Calculated properties

TlYO3 (R3c, rhombohedral) by HSE06 → computed energy band gap 2.39 eV